According to transition-state theory on ωB97M-V//r2SCAN+rVV10, the reaction O-[C3H9Si]* + HfCpCl3 → O-Hf(C5H5)Cl2* + [C3H9Si]Cl (HfCpCl3 = trichloro(cyclopentadienyl)hafnium) at a full inhibitor layer of (dimethylamino)trimethylsilane (bound by SiMe3(NMe2) + H* → SiC3H9* + C2H7N; 2.8 per nm²), less one molecule per cell, on amorphous SiO2 film surface with an areal OH density of 4.1/nm² (1.45 nm² slab cell, gas phase at 10 Pa) (remark: not checked against measurements; one patch of a glass that a learned potential made; the slab has a lower form; with estimated vibrations) has a log10 of the rate constant of the reaction from the adsorbed state in s⁻¹ (250 °C) of -3.8.